Compound, Case, Functional, Remark, "Log10 of the reaction probability per collision from the gas (300 °C, if the layer doesn't block it)"
reaction HCOOH* → HCO* + OH* on Ru(0001) precovered with 1.3 cod per nm², "1.59 nm² cell, cod: 1,5-cyclooctadiene", harmonic transition-state theory on RPBE//rev-vdW-DF2, any barrier to entering the layer is left out, -8.4